First-principles data

B2GP-PLYP-D3(BJ)//ωB97X-D3(BJ) predicts that ion-pair dissociation of gaseous In(OH) into In⁺ and OH⁻ by electron impact (remark: not checked against measurements) has a thermodynamic threshold (T = 0 K) of 8.03 eV.

PBE0-D3(BJ)//ωB97X-D3(BJ) gives the gas-phase dissociative ionization e⁻ + MoCl(CO)3 → Mo(CO)3⁺ + Cl + 2 e⁻ (remark: not checked against measurements) a thermodynamic threshold (T = 0 K) of 11.68 eV.

ωB97M-V//ωB97X-D3(BJ) predicts that dissociative electron ionisation of an isolated SiF2I2 molecule into SiF2I⁺, atomic iodine and 2 outgoing electrons (remark: not checked against measurements) has a thermodynamic threshold (T = 0 K) of 11.21 eV.

PBE0-D3(BJ)//ωB97X-D3(BJ) gives the Ti(NCO)3⁺ + NCO + 2e⁻ channel in electron ionization of gas-phase Ti(NCO)4 (remark: not checked against measurements) a thermodynamic threshold (T = 0 K) of 12.34 eV.

PBE0-D3(BJ)//ωB97X-D3(BJ) predicts that the DEA reaction of an isolated Mo(CO) molecule yielding Mo⁻ and neutral CO (remark: not checked against measurements) has a thermodynamic threshold (T = 0 K) of 0.22 eV.

B2GP-PLYP-D3(BJ)//ωB97X-D3(BJ) predicts that the gas-phase dissociative electron attachment e⁻ + GeMe2(NH2)2 → GeMe(NH2)2⁻ + CH3 (remark: not checked against measurements) has a thermodynamic threshold (T = 0 K) of 1.96 eV.

CCSD(T)//ωB97X-D3(BJ) gives the gas-phase dissociative electron attachment e⁻ + Te(vinyl)Cl → Te(vinyl)⁻ + Cl (remark: not checked against measurements) a thermodynamic threshold (T = 0 K) of 0.62 eV.

r2SCAN-D4//ωB97X-D3(BJ) gives the reaction GaCl2(g) + e⁻ → GaCl(g) + Cl⁻(g) (remark: not checked against measurements) a thermodynamic threshold (T = 0 K) of -1.33 eV.

ωB97M-V//ωB97X-D3(BJ) predicts that the gas-phase ion-pair formation e⁻ + SiCl2(NMe2)2 → SiCl2(NMe2)⁺ + NMe2⁻ + e⁻ (remark: not checked against measurements) has a thermodynamic threshold (T = 0 K) of 10.33 eV.

B2GP-PLYP-D3(BJ)//ωB97X-D3(BJ) gives the gas-phase dissociative ionization e⁻ + AlCl3(C2H4) → AlCl2(C2H4)⁺ + Cl + 2 e⁻ (remark: not checked against measurements) a thermodynamic threshold (T = 0 K) of 11.54 eV.

CCSD(T)//ωB97X-D3(BJ) gives the gas-phase dissociative electron attachment e⁻ + Cu(PH3) → Cu⁻ + PH3 (remark: not checked against measurements) a thermodynamic threshold (T = 0 K) of -0.75 eV.

B2GP-PLYP-D3(BJ)//ωB97X-D3(BJ) predicts that the gas-phase ion-pair process e⁻ + YCl2(SH) → YCl2⁺ + SH⁻ + e⁻ (remark: not checked against measurements) has a thermodynamic threshold (T = 0 K) of 8.42 eV.